We ran r2SCAN molecular dynamics on a recoiling Ga atom in InGaAs2 (CuAu-ordered zinc blende structure, bonded to 4 As, 144-atom cell at 0 K, kicked about 3° off [001], 55° from pointing at a bonded neighbour, on a line that passes 1.9 Å from the As atom 4.6 Å ahead, one trajectory after a recoil of 14.3 eV) and found that its minimum Ga–In distance reached in the cell is 2.89 Å and its d_min(In–In) reached in the cell is 3.19 Å.